First-principles data

| crystal | system | functional | remark | result |
|---|---|---|---|---|
| anatase-type TiO2 containing 1 oxygen vacancy and 2 Ti-site La for every 24 formula units | stress-free Pmm2 phase, lowest-energy configuration sampled | r2SCAN+rVV10 | not checked against measurements; the anatase cell is partly reconstructed; its symmetry isn't settled | effective coordination number of La 7.5; largest displacement of La from its ideal site 2.05 Å; largest displacement of O from its ideal site 1.17 Å |
| polar orthorhombic (Pca2_1) ZrO2, La on 6.25% of cation sites, Ti on 3.12% of cation sites, compensating O vacancies on 1.56% of O sites | fully relaxed Zr29La2TiO63 supercell, one special quasi-random structure | r2SCAN+rVV10 | - | effective coordination number of La 6.6; mean bond length of La 2.391 Å; effective coordination number of Zr 6.6; mean bond length of Zr 2.143 Å; effective coordination number of Ti 5.5; mean bond length of Ti 2.004 Å |
| t-phase HfO2 (space group P42/nmc) with 6.25 cation% La and 6.25 cation% Ta | epitaxially strained to the (001) plane of the polar phase at 0% biaxial strain, in its own lowest-energy orientation, single Hf28La2Ta2O64 SQS | r2SCAN+rVV10 | the tetragonal cell is distorted, and is tetragonal only on average | effective coordination number of La 7.5; mean bond length of La 2.408 Å; effective coordination number of Hf 6.4; mean bond length of Hf 2.125 Å; effective coordination number of Ta 5.7; mean bond length of Ta 1.989 Å |
| m-Hf0.5Zr0.5O2 (space group P21/c) with substitutional La at 3.12% of cation sites and F at 1.56% of anion sites | fully relaxed Zr16Hf15LaO63F supercell, one special quasi-random structure | r2SCAN+rVV10 | - | effective coordination number of La 6.8; mean bond length of La 2.344 Å; effective coordination number of Hf 6.7; mean bond length of Hf 2.129 Å; effective coordination number of Zr 6.7; mean bond length of Zr 2.143 Å |
| monoclinic (P21/c) HfO2 with La on 6.25% of the cation sites and compensating vacancies on 1.56% of the O sites | clamped to the polar phase's (111) plane at +1% biaxial strain, in its own lowest orientation, one quasi-random Hf30La2O63 cell | r2SCAN+rVV10 | - | effective coordination number of La 6.1; mean bond length of La 2.364 Å; effective coordination number of Hf 6.6; mean bond length of Hf 2.119 Å; effective coordination number of O 3.3; mean bond length of O 2.121 Å |
| antipolar Pbca polymorph of Hf0.5Zr0.5O2 co-substituted with lanthanum (12.5% of metal sites) and cerium (6.25% of metal sites) and compensated by oxygen vacancies (3.12% of oxygen sites) | fully relaxed Hf13Zr13La4Ce2O62 supercell, one special quasi-random structure | r2SCAN+rVV10 | the antipolar phase is strongly distorted | effective coordination number of La 7.0; mean bond length of La 2.418 Å; effective coordination number of Hf 6.6; mean bond length of Hf 2.134 Å; effective coordination number of Zr 6.6; mean bond length of Zr 2.150 Å |
| polar orthorhombic (Pca21) ZrO2 with La on 6.25% of the cation sites and compensating vacancies on 1.56% of the O sites | (111) film at -3% biaxial strain, one quasi-random Zr30La2O63 cell | r2SCAN+rVV10 | - | effective coordination number of La 7.1; mean bond length of La 2.398 Å; effective coordination number of Zr 6.5; mean bond length of Zr 2.122 Å; effective coordination number of O 3.3; mean bond length of O 2.127 Å |
| antipolar Pbca polymorph of ZrO2 co-substituted with lanthanum (3.12% of metal sites) and gallium (3.12% of metal sites) and compensated by oxygen vacancies (1.56% of oxygen sites) | fully relaxed Zr30LaGaO63 supercell, one special quasi-random structure | r2SCAN+rVV10 | - | effective coordination number of La 6.5; mean bond length of La 2.428 Å; effective coordination number of Zr 6.7; mean bond length of Zr 2.145 Å; effective coordination number of Ga 5.6; mean bond length of Ga 2.018 Å |
| t-phase Hf0.5Zr0.5O2 (P42/nmc) with 6.25% La (cation-site basis) and 1.56% compensating O vacancies (O-site basis) | epitaxially strained to the (111) plane of the polar phase at 0% biaxial strain, in its own lowest-energy orientation, single Hf15Zr15La2O63 SQS | r2SCAN+rVV10 | the tetragonal cell is distorted, and is tetragonal only on average | effective coordination number of La 7.1; mean bond length of La 2.425 Å; effective coordination number of Hf 6.4; mean bond length of Hf 2.127 Å; effective coordination number of Zr 6.7; mean bond length of Zr 2.158 Å |
| polar o-ZrO2 co-doped on the cation sublattice with La (3.12%) and Nb (3.12%) | fully relaxed Zr30LaNbO64 supercell, one special quasi-random structure | r2SCAN+rVV10 | - | effective coordination number of La 6.8; mean bond length of La 2.369 Å; effective coordination number of Zr 6.7; mean bond length of Zr 2.147 Å; effective coordination number of Nb 6.3; mean bond length of Nb 2.044 Å |
| t-phase HfO2 (space group P42/nmc) with 6.25 cation% La and 3.12 cation% Mo | fully relaxed Hf29La2MoO64 supercell, one special quasi-random structure | r2SCAN+rVV10 | the tetragonal cell is distorted, and is tetragonal only on average | effective coordination number of La 7.8; mean bond length of La 2.413 Å; effective coordination number of Hf 6.6; mean bond length of Hf 2.136 Å; effective coordination number of Mo 4.8; mean bond length of Mo 1.866 Å |
| monoclinic HfO2, space group P21/c, doped with lanthanum (12.5% of cation sites) and containing 3.12% compensating oxygen vacancies | epitaxially strained to the (001) plane of the polar phase at -2% biaxial strain, in its own lowest-energy orientation, single Hf28La4O62 SQS | r2SCAN+rVV10 | - | effective coordination number of La 6.4; mean bond length of La 2.374 Å; effective coordination number of Hf 6.4; mean bond length of Hf 2.104 Å; effective coordination number of O 3.2; mean bond length of O 2.116 Å |
| t-phase HfO2 (P42/nmc) with 12.5% La (cation-site basis) and 3.12% compensating O vacancies (O-site basis) | fully relaxed Hf28La4O62 supercell, one special quasi-random structure | r2SCAN+rVV10 | the tetragonal cell is distorted, and is tetragonal only on average; nearer to cubic than to tetragonal | effective coordination number of La 7.6; mean bond length of La 2.439 Å; effective coordination number of Hf 6.7; mean bond length of Hf 2.139 Å; effective coordination number of O 3.3; mean bond length of O 2.155 Å |
| perovskite cell of 4 SrTiO3 units with co-substitution of 1 Sr by La and 1 Ti by Al | lowest-energy configuration found, (110) film under +2% biaxial strain, space group P1 | r2SCAN+rVV10 | not checked against measurements; for one orientation of the dopants | effective coordination number of La 10.9; largest displacement of La from its ideal site 0.11 Å; mean bond length of Ti 1.962 Å; shortest bond of Ti 1.890 Å; effective coordination number of Ti 5.9; largest displacement of Ti from its ideal site 0.06 Å |
| La-W co-doped Pbcn HfO2 (6.25 cat.% La, 3.12 cat.% W) | fully relaxed Hf29La2WO64 supercell, one special quasi-random structure | r2SCAN+rVV10 | - | effective coordination number of La 6.3; mean bond length of La 2.379 Å; effective coordination number of Hf 5.8; mean bond length of Hf 2.083 Å; effective coordination number of W 5.5; mean bond length of W 1.914 Å |
| polar orthorhombic (Pca21) ZrO2 with La on 3.12% of the cation sites, Y on 3.12% of the cation sites and compensating vacancies on 1.56% of the O sites | stress-free, one quasi-random Zr30LaYO63 cell | r2SCAN+rVV10 | - | effective coordination number of La 6.4; mean bond length of La 2.401 Å; effective coordination number of Zr 6.6; mean bond length of Zr 2.144 Å; effective coordination number of Y 6.8; mean bond length of Y 2.270 Å |
| dual cation-doped m-HfO2 (P21/c) with La on 3.12% and Sc on 3.12% of cation sites and charge-compensating vacancies on 1.56% of O sites | fully relaxed Hf30LaScO63 supercell, one special quasi-random structure | r2SCAN+rVV10 | - | effective coordination number of La 5.7; mean bond length of La 2.357 Å; effective coordination number of Hf 6.6; mean bond length of Hf 2.123 Å; effective coordination number of Sc 6.6; mean bond length of Sc 2.153 Å |
| monoclinic ZrO2, space group P21/c, doped with lanthanum (12.5% of cation sites) and containing 3.12% compensating oxygen vacancies | epitaxially strained to the (111) plane of the polar phase at +2% biaxial strain, in its own lowest-energy orientation, single Zr28La4O62 SQS | r2SCAN+rVV10 | - | effective coordination number of La 6.6; mean bond length of La 2.402 Å; effective coordination number of Zr 6.4; mean bond length of Zr 2.136 Å; effective coordination number of O 3.2; mean bond length of O 2.147 Å |